fluorinated silicate glass (SiOF) containing 7 at.% F (Si36F8O68 cell), reaction Si-F + H2O → Si-OH + HF of one molecule with one Si-F bond, lowest among the bonds of this kind examined | PBE0-D3(BJ) on r2SCAN+rVV10 geometries (remark: the same calculation in r2SCAN+rVV10 missed its lab check on reaction energies; the glass is a bond-switching model) | reaction energy (from the free gas and the empty glass, with the by-product removed to the gas, negative if favourable): 0.22 eV